When a surface O atom (bonded to 3 Hf; 3.2 Å below the adsorbate-free surface's top heavy atom; one of 2 alike) beside intact adsorbed SiMe3(NMe2) on fluorinated monoclinic HfO2(-111) surface (18.3 F/nm²) (coverage 0.76 per nm²) is calculated with r2SCAN+rVV10 (remark: the surface is metastable, as it has a lower form; a bond of the surface opens), the minimum O–Hf bond length is 2.01 Å and the maximum O–Hf bond length is 2.07 Å.